First-principles data

At the r²SCAN level, the metal atom (of those within 4 Å) whose 1s level changes most at an O vacancy (charge +2) in amorphous multicomponent oxide with In, Ga and Zn cations in a mole ratio of 5:1:3 (remark: such values missed their lab check; a learned potential made the glass; most sites include a lasting rearrangement of the glass) shows a size of the quadrupole coupling C_Q of ⁶⁷Zn (mean over 13 sites where that is Zn) of 37.0 MHz, a size of the quadrupole coupling C_Q of ⁶⁷Zn (lowest of 13 sites where that is Zn) of 13.3 MHz, a size of the quadrupole coupling C_Q of ⁶⁷Zn (highest of 13 sites where that is Zn) of 56.2 MHz, a scatter (1σ) of the size of the quadrupole coupling C_Q of ⁶⁷Zn (over 13 sites where that is Zn) of 15.9 MHz, a size of the quadrupole coupling C_Q of ⁶⁷Zn (mean over the 6 sites where it's bonded to 3 O) of 50.8 MHz and a size of the quadrupole coupling C_Q of ⁶⁷Zn (mean over the 6 sites where it's bonded to 4 O) of 25.6 MHz.